We ran r²SCAN+rVV10 on I-42d CuInS2(110) with a R-3m Ca2AsI(10-11) overlayer and found that its interfacial work of separation is 0.646 J/m², its shortest nearest-neighbor distance across the interface is 2.66 angstrom and its interface dipole potential is -1.17 eV.